DFT results

formula  symmetry  case  theory  remark  result
an isolated pair of neutral Sr and I atoms  -  lowest electronic state found, classical scattering by the repulsive part of the potential, by centre-of-mass energy  scalar-relativistic CCSD(T)  not checked against measurements  momentum transfer cross-section σmt at a collision energy of 100 eV 6.01 Å²; momentum transfer cross-section σmt at a collision energy of 300 eV 3.57 Å²; momentum transfer cross-section σmt at a collision energy of 1000 eV 1.90 Å²; momentum transfer cross-section σmt at a collision energy of 3000 eV 1.00 Å²
low-density amorphous InGaZnO4 (5.24 g/cm³)  -  Ga atom (bonded to 4 O; 3.61 Å from the defect) at an O vacancy (charge 0; the missing O was bonded to 2 In and 1 Zn; nearest metals In at 1.8 Å, Zn at 2.1 Å, In at 2.5 Å, Ga at 3.1 Å and Ga at 3.6 Å)  r²SCAN  such values missed their lab check; a learned potential made the glass  ⁷¹Ga quadrupole coupling constant (C_Q) 18.3 MHz; asymmetry parameter of the nuclear quadrupole interaction 0.79
elementary step BH2N(CH3)2* + * → BHN(CH3)2* + H* on Mo(321)  -  -  harmonic transition-state theory on RPBE//rev-vdW-DF2  -  decadic logarithm of the forward rate coefficient in s⁻¹ at 200 °C 10.0; decadic logarithm of the forward rate coefficient in s⁻¹ at 300 °C 10.6; decadic logarithm of the forward rate coefficient in s⁻¹ at 400 °C 11.0; base-10 logarithm of the per-site reverse rate constant in s⁻¹ at 300 °C and unit coverages 6.5; log10 of the reaction probability per incident gas molecule at 300 °C 0.0
amorphous HfO2 surface with an F coverage of 6.7 nm⁻²  -  reaction Hf* + 4 F* + Al(CH3)3(g) → Hf vacancy + HfF3(CH3)(g) + AlF(CH3)2(g) at a top Hf atom (originally bonded to 5 F and 1 O), 1.19 nm² supercell  rev-vdW-DF2//r2SCAN+rVV10  r2SCAN+rVV10 missed its lab check on which materials etch; one patch of a glass that a learned potential made; the surface is metastable, as it has a lower form  overall reaction energy per removed atom 3.51 eV
beta-Ga2O3  C2/m  Ge on Ga's site next to a vacancy of Ga, charge -1, spin 1/2, on the Ga site with 4 O at a mean 1.84 Å and the Ga site with 4 O at a mean 1.84 Å, about Cs symmetry, nucleus: Ge with 6 O at 1.84 to 1.95 Å, part of the defect, 3.82 Å from the atom with the most spin  HSE06  this charge is never the stable one; the isotropic part lacks core polarization  principal HFCC A(⁷³Ge), smallest in magnitude 0.14 MHz; intermediate-magnitude principal value of the ⁷³Ge hyperfine tensor 0.29 MHz; largest-magnitude principal value of the ⁷³Ge hyperfine tensor 0.31 MHz
Y single atom on pristine GaS monolayer, free-standing  -  at the saddle point for penetration through the sheet  r2SCAN+rVV10  -  E_def of the sheet 0.29 eV
otherwise hydrogen-covered silicon (110) face  -  cell's unreacted Si-H bonds (8, held in place) around the step Cl* + H* → HCl(g) (at two bonded surface atoms (Si-Cl and Si-H)), 1.3 nm² surface cell  PBEsol Born charges  not checked against measurements; the product may have lower forms; rough, from few k-points  total IR int. of their str. modes (after step, out-of-plane E-field) 58 km/mol
single Cu adatom on the W(110) surface alloy with 25 at.% Cr in the outermost layer  -  -  PBEsol  the same calculation in r2SCAN+rVV10 missed its lab check on metal adatoms; the added element's arrangement is assumed  adsorption energy relative to the free atom (negative = bound) -4.007 eV
amorphous InGaZn4O7 capped with amorphous HfO2  -  Ga atom (bonded to 3 O at 1.80 to 1.87 Å and 1 F at 1.91 Å; bonded to the added F; 0.4 Å into the amorphous InGaZn4O7 from the interface) at an O vacancy with added F (charge +1; 0.3 Å into the amorphous InGaZn4O7 from the interface) in a stack  r2SCAN ΔSCF on HSE06 geometries  atoms' shifts narrowly missed their lab check; one small model of the interface  Ga 2p core-level shift relative to the same atom in the defect-free structure 0.65 eV
otherwise clean AlAs(110)  -  reaction PH3(g) + CH3* → PH2* + CH4(g) (exchange with a surface group; the molecule's H atom bonds to the surface group's C atom, and the rest of the molecule stays on the surface) at a surface Al atom, a neighbouring As bears H, 1.36 nm² cell  transition-state theory on ωB97M-V//r2SCAN+rVV10  not checked against measurements  log₁₀ of the rate of crossing the barrier from the gas, per free site, in s⁻¹, at p = 1 Torr and T = 400 °C -0.3; log₁₀ of the rate of crossing the barrier from the gas, per free site, in s⁻¹, at p = 1 Torr and T = 550 °C 0.1; log₁₀ of the rate of crossing the barrier from the gas, per free site, in s⁻¹, at p = 1 Torr and T = 700 °C 0.4; log k (base 10, s⁻¹) referenced to the adsorbed state, T = 400 °C 2.5; log k (base 10, s⁻¹) referenced to the adsorbed state, T = 550 °C 4.2; log k (base 10, s⁻¹) referenced to the adsorbed state, T = 700 °C 5.4
thermal ALD of MoSi2 on Si-terminated tetragonal MoSi2(112) using MoF5, Si2Cl6 and H2 in sequence  -  doses: 10 Pa for 2 s then 100 Pa for 10 s then 100 Pa for 10 s, with 5 s purges  a mean-field microkinetic model on r2SCAN+rVV10//rev-vdW-DF2 (worse than guessing on published processes)  this model missed its lab check; growth from the precursor alone may be false; saturation is unsure, as dense layers rebuild the surface; unlimited, CVD-like growth from an endless supply of gas, off the film's composition; the outcome rests on a by-product's vapour pressure, which is very unsure  net per-cycle Mo growth at 200 °C 11 atoms/nm²; net per-cycle Si growth at 200 °C 0.00 atoms/nm²
amorphous mixed oxide of indium, gallium and zinc in the atomic proportions 2:1:1  -  O atom (bonded to 3 In and 1 Zn; 3.66 Å from the defect) at interstitial H (charge +1; as a hydroxyl; nearest metals In at 2.6 Å, Ga at 2.6 Å, In at 2.7 Å, Ga at 2.8 Å and In at 2.8 Å)  HSE06 on r2SCAN geometries  such values missed their lab check; a learned potential made the glass  C_Q(¹⁷O) 2.37 MHz